| crystal | system | method | remark | result |
|---|---|---|---|---|
| elementary step CH3CH2OH* + F* → CH3CH2O* + HF* on Ru(0001) | - | harmonic transition-state theory on rev-vdW-DF2 | this method missed its lab check on barriers | log10(k_rev/s⁻¹) at 300 °C, per site at unit coverages 11.3 |
| Ni segregated at the Σ9 (221)[1-10] symmetric tilt grain boundary in fcc Rh | one solute atom per 0.87 nm² | r²SCAN | only its sign was checked against measurements; the host has moments that may be an artifact | Rice-Wang change in work of separation per solute atom, solute at its most stable site on either fracture surface (negative if embrittling) -0.23 eV; areal change in separation energy caused by the solute, for the most favorable site on either fracture surface -0.04 J m⁻² |